| compound | system | method | remark | Ge 3d5/2 binding energy (referenced to the vacuum level of the adsorbate-free surface, calibrated to one measured line) [eV] | ΔE_B(Ge 3d5/2) relative to the substrate line [eV] | initial-state component of the Ge 3d5/2 binding energy shift with respect to the substrate line [eV] | screening component of the substrate-referenced germanium 3d5/2 binding-energy shift [eV] |
|---|---|---|---|---|---|---|---|
| hydrogen-passivated Ge(100)-2×1 surface with a single H on every dimer atom | surface Ge atom (bonded to 3 Ge, and to Hf of the adsorbate; 0.2 Å above the adsorbate-free surface's top heavy atom) beside the adsorbed product of the step Ge-H* + Hf(NMe2)4 → Ge-Hf(NMe2)3* + HNMe2, adsorbed at a surface density of 0.78 × 10¹⁴ per cm² | r2SCAN ΔSCF on r2SCAN+rVV10 geometries | its lab check passed, but had no case like this; a 3p hole stands in for the 3d one; the product may have lower forms | 33.28 | -0.38 | -0.43 | 0.05 |